Simulation summary

With RPA@PBEsol//r2SCAN+rVV10, we obtain for HCl/α-cristobalite SiO2(101), surface groups: 2.4 OSiMe3 nm⁻² + 2.4 OH nm⁻² (associative (non-dissociative) adsorption at 0.61 nm⁻²) (remark: not checked against measurements; distant slab atoms move, so it may depend on the cell's size; one of several forms of this termination) an E_ads (negative for stable adsorption) of -0.30 eV.